Simulation summary

1. AlN(0001) with every outermost Al atom capped, 75% by NH2 and 25% by NH3, reaction N-H* + Ru(dmbd)(CO)3 → N-Ru(CO)3(dmbd·H)* (Ru(dmbd)(CO)3 = tricarbonyl(2,3-dimethylbutadiene)ruthenium), 1.00 nm² slab cell, gas phase at 10 Pa: transition-state theory on rev-vdW-DF2//r²SCAN+rVV10 (remark: this method missed its lab check on sticking probabilities; the polar slab has an unscreened field; with estimated vibrations) log10 of the surface reaction rate constant relative to the adsorbed state, k in s⁻¹, T = 250 °C -10.1